DFT results

| crystal | symmetry | method | volume-normalized absorption cross section of a small nanosphere in water (400–700 nm) [μm²/μm³] | volume-normalized absorption cross section of a small nanosphere in water (700–1350 nm) [μm²/μm³] |
|---|---|---|---|---|
| YScZn4 | F-43m | r2SCAN | 23 | 4.6 |